ScAuSn(10$\bar{1}$0) surface (space group No. 186), d$_{slab}$ = 3.9 Å by r2SCAN+D3(BJ)-ATM => specific surface energy 1.51 J m⁻²
La$_{4}$Cu$_{3}$S$_{4}$O$_{4}$ (space group No. 42), neutral Va$_{\mathrm{Cu}}$ center (site 2 of 2), 30-atom host supercell, chemical potentials taken from the elemental phases by MACE-MPA-0 (machine-learned potential) => energy of formation 0.96 eV
Mg$_{2}$NbSb$_{3}$ (space group No. 63) by r²SCAN => V/N 24.6 Å³ per atom
CdAuSn (space group No. 216) by MS-PBEl => V/N 23.2 Å³ per atom
Mg$_{2}$PbMnO$_{6}$ (space group No. 146), Ta$_{\mathrm{Pb}}$ center, substituted fraction x = 1/4 by r²SCAN => cell spin magnetic moment 13 μ_B, highest spin magnetic moment among all atomic sites 2.928 μ_B
PuIn(110) surface (space group No. 123), d$_{slab}$ = 11.0 Å by PBEsol => density of electronic states g(E) within roughly 0.2 eV on either side of the Fermi level 3.255 states/eV per atom, spin polarisation of the electronic states near the Fermi level 82.37 %, highest spin magnetic moment among all atomic sites 5.221 μ_B
WRu$_{3}$Ge$_{4}$ (space group No. 146), neutral Ge$_{\mathrm{W}}$ center, simulation box of 32 atoms by AM05 => density of electronic states g(E) within roughly 0.4 eV on either side of the Fermi level 0.563 states/eV per atom
MgNi2AsO6 (space group R3), Co substituting for Ni (site 2 of 2), 1 in 8 by HSE06 => cell spin magnetic moment 11 μ_B, highest spin magnetic moment among all atomic sites 1.700 μ_B
Mg$_{2}$TiAu$_{3}$(110) surface (space group No. 123), d$_{slab}$ = 4.5 Å by r²SCAN => specific surface energy 1.10 J m⁻²
Zn$_{4}$S$_{3}$Se (space group No. 8) by Stillinger-Weber (force field) => V/N 20.6 Å³ per atom
LaAuAgGe$_{2}$ (space group No. 119), Ni$_{\mathrm{Au}}$ center, doped with 11.1% nickel by HSE06 => density of electronic states g(E) within roughly 0.4 eV on either side of the Fermi level 0.242 states/eV per atom
trivanadium tetrasulfide (V$_{3}$S$_{4}$) (space group No. 12), (110) facet, d$_{slab}$ = 9.2 Å by PBEsol (remark: not the ground state) => density of electronic states g(E) within roughly 0.2 eV on either side of the Fermi level 0.667 states/eV per atom, spin polarisation of the electronic states near the Fermi level 24.53 %, highest spin magnetic moment among all atomic sites 1.323 μ_B